We ran hybrid DFT (HSE06) on a pair made of a missing Mg atom and a F dopant on an O site in MgO (charge +2, spin 3/2, about C2v symmetry, nucleus: O with 5 Mg at 2.13 to 2.25 Å, 2.96 Å from the atom with the most spin) (remark: HSE06, which gave the structure, may spread the hole too far) and found that its isotropic ¹⁷O hyperfine coupling a is -15.1 MHz, its axial ¹⁷O hyperfine coupling b (A∥ = a + 2b) is -36.8 MHz, its quadrupole coupling eQVzz/h of ¹⁷O is -13.9 MHz, its field-gradient asymmetry η is 0.05, its net spin on the atom (in its Voronoi cell) is 0.754 electrons and its net s spin on the atom (in its PAW sphere) is 0.011 electrons. We ran HISS on a Ga-site vacancy close to the Al2SiO5/GaN(0001) interface (0.8 Å deep in GaN from interface 1, the Ga-polar (0001) face of GaN in contact with Al2SiO5, coordinated by 3 N and 1 O) (remark: one site in one model; the same calculation in HSE06 missed its lab check) and found that its effective correlation energy U (charge -2) is 0.74 eV. When the removal of one surface atom as H2O(g) on fluorinated monoclinic-phase HfO2(-111) in a rearranged configuration with surface fluorine, at an adsorbed HF loading of 3.1/nm² (in-plane supercell area: 1.31 nm2) is calculated with rev-vdW-DF2//r2SCAN+rVV10 (remark: not checked against measurements; a rebuilt layer, which a real surface needn't reach; an upper bound), the removal energy (at the easiest site found, with any ligands taken from the surface) is 1.20 eV. When gaseous Ga(OiPr)2 (name: diisopropoxogallium) is calculated with binary-encounter-Bethe (BEB) theory on G0W0 levels//ωB97X-D3(BJ) (remark: not checked against measurements), the electron-impact ionization rate coefficient (Maxwellian electrons, kT = 2 eV) is 5.7e-16 m³/s, the electron-impact ionization rate coefficient (Maxwellian electrons, kT = 3 eV) is 4.5e-15 m³/s, the electron-impact ionization rate coefficient (Maxwellian electrons, kT = 5 eV) is 3e-14 m³/s and the electron-impact ionization rate coefficient (Maxwellian electrons, kT = 10 eV) is 1.6e-13 m³/s. We ran HSE06 on r2SCAN geometries on an O atom (bonded to 2 Ga and 1 Zn; 3.20 Å from the defect) at interstitial H (charge -1; as a hydroxyl; nearest metals Zn at 2.4 Å, Zn at 2.4 Å, Zn at 2.7 Å, Zn at 2.9 Å and Ga at 3.3 Å) in amorphous Ga-Zn oxide (Ga:Zn = 1:2) (remark: such values missed their lab check; a learned potential made the glass; metals trap two of the electrons, and in HSE06 such forms are almost never as stable as charge +1; includes a lasting rearrangement of the glass) and found that its quadrupole coupling C_Q of ¹⁷O is 5.65 MHz. When the etch step CF3I(g) → CF3 (on 1 S) + I (on 1 Zn) (CF3I breaking its C-I bond) on zb-ZnS(110), bare (in-plane supercell area: 1.22 nm2) is calculated with transition-state theory on rev-vdW-DF2//r2SCAN+rVV10 (remark: not checked against measurements), the log10 of the rate of crossing the barrier in s⁻¹ (from the gas at 1 Torr, per free site, 25 °C) is -21.5, the log10 of the rate of crossing the barrier in s⁻¹ (from the gas at 1 Torr, per free site, 250 °C) is -11.6, the log10 of the rate of crossing the barrier in s⁻¹ (from the gas at 1 Torr, per free site, 600 °C) is -6.2, the log10 of the rate constant of crossing the barrier in s⁻¹ (from the adsorbed state, 25 °C) is -17.7, the log10 of the rate constant of crossing the barrier in s⁻¹ (from the adsorbed state, 250 °C) is -4.7 and the log10 of the rate constant of crossing the barrier in s⁻¹ (from the adsorbed state, 600 °C) is 2.2. When Mg interstitial in a-Ga2O3 (+2 charge state, average over supercells) is calculated with r2SCAN+rVV10 on r2SCAN geometries (remark: not checked against measurements; a learned potential made the glass; a lower path may be missing), the barrier to migrate 10 Å from its lowest site is 2.86 eV. We ran ωB97M-V/SMD//B3LYP-D4 on the fourth intermediate in the aqueous cleavage of the Si-N bond of Si(OH)2-NH in the ring Si(OH)2NH(SiH2NH) (a cluster model of silicon nitride) by water (helped by H3PO4) (3 further explicit waters, etchant at 1 mol/L, associative path; at this point: adduct) and found that its Si-N Wiberg bond order (bond to the leaving group) is 0.40, its intrinsic atomic orbital charge on the central Si is 1.80 e and its intrinsic atomic orbital charge on the leaving N is -0.95 e. We ran DFT (r2SCAN) on MgZnO2 (Pmc21) with Al on 3.12% of the Zn sites (6.6×10²⁰ cm⁻³) (ordered alloy, periodic array of neutral dopants, at the undoped r2SCAN lattice, no spin-orbit coupling) (remark: the same calculation in HSE06 missed its lab check) and found that its optical effective mass along a (undoped host with as many electrons in rigid bands) is 0.429 m_e, its optical effective mass along b (undoped host with as many electrons in rigid bands) is 0.448 m_e and its optical effective mass along c (undoped host with as many electrons in rigid bands) is 0.439 m_e. When the reaction SiH2(g) → SiH2* (addition to dangling bonds; the Si atom bridges the two sites) at two neighbouring top atoms (bare C and bare C) on otherwise H-terminated diamond (111) surface (0.88 nm² simulation cell) is calculated with r2SCAN+rVV10 (remark: a structure isn't fully relaxed; its electronic state is in doubt), the zero-point correction to the transition-state energy (relative to the separated reactants) is 0.13 eV and the zero-point correction to the reaction energy (from the separated reactants to the product) is 0.20 eV. We ran RPBE//r2SCAN+rVV10 on the reaction O-H* + O-SnBr3* → (O)2SnBr2* + HBr (later ligand exchange; following O-H* + SnBr4 → O-SnBr3* + HBr; the grafted Sn is bonded to one O of the surface) on amorphous SiO2 with 4.1 OH/nm² (1.45 nm² simulation cell) (remark: r2SCAN+rVV10 missed its lab check on barriers; one patch of a glass that a learned potential made) and found that its activation barrier is 1.38 eV, its reverse barrier (from the adsorbed products) is 0.28 eV and its overall barrier (largest rise from any state to a later one, desorption included) is 1.38 eV. We ran optB88-vdW on rev-vdW-DF2 geometries on an ordered monolayer of the alkyne C12H5F17 (R-C≡CH → RCC* + ½ H2, R = 1H,1H,2H,2H-perfluorodecyl) on adsorbate-free Ni(111) surface (molecules packed at 2.75 per nm², 1 to a cell) (remark: this kind of calculation missed its lab check; such changes were mostly too negative; noisy by about 0.05 eV) and found that its change in work function on coating is 0.20 eV. When gaseous CoCp(C4H6) (name: (butadiene)(cyclopentadienyl)cobalt) is calculated with B2GP-PLYP-D3(BJ)//ωB97X-D3(BJ) (remark: not checked against measurements; a ground state's spin is unsure; spin-contaminated), the anion vertical detachment energy (the anion is rearranged) is 1.42 eV. We ran DFT (r2SCAN) on N3≡Si• + NH2 near the polar-face Si3N4/GaN interface (5.1 Å into amorphous Si3N4 from interface 2 (N face, (000-1), of GaN)) (remark: one site in one model; the site was built around H, so may be tight; a lower structure may be missing; not checked against measurements) and found that its binding energy (positive if bound) relative to a free NH2 radical (charge 0 before and after) is 4.23 eV, its binding energy (positive if bound) relative to a free NH2 radical (Fermi level at the VBM of GaN) is 3.26 eV, its binding energy (positive if bound) relative to a free NH2 radical (Fermi level at mid-gap of GaN) is 4.23 eV and its binding energy (positive if bound) relative to a free NH2 radical (Fermi level at the CBM of GaN) is 4.23 eV. We ran HSE06 on r2SCAN geometries on a Ga atom (bonded to 4 O at 1.79 to 1.89 Å) in amorphous mixed oxide of indium, gallium and zinc in the atomic proportions 2:3:1 (quenched structure 8, no defects) (remark: such values missed their lab check; a learned potential made the glass) and found that its quadrupole coupling C_Q of ⁷¹Ga is 17.2 MHz. We ran PW6B95-D3(BJ)//ωB97X-D3(BJ) on the gas-phase ligand exchange RuH3(O)F + SiH4 → RuH4(O) + SiH3F (remark: not checked against measurements; a species has a lower, rearranged form) and found that its activation enthalpy at 298 K (from separated reactants, singlet path) is 7.1 kJ/mol.